Ti$_2$NbAlC$_2$ (P6$_3$mc, #186) was studied in r2SCAN+SOC, where its formation energy equals -0.9 eV per atom.

Within LAK, TiVC (Cm) is found to have a density of states within about 0.2 eV of the Fermi level of 0.781 states/eV per atom.

Within PET-OMat-S (machine-learned potential), Sc3ZnGa2 (P4/mmm) is found to have a bulk modulus of 75 GPa.

Ba$_2$Sc$_2$P$_2$N (I4/mmm, #139) was studied in SevenNet-l3i5 (machine-learned potential), where its elastic constant C44 equals 1.82 GPa, its Poisson's ratio (Hill average) equals 0.263, its longitudinal speed of sound in a polycrystal equals 3.551 km/s, its transverse speed of sound in a polycrystal equals 2.013 km/s and its elastic Debye temperature equals 223.0 K.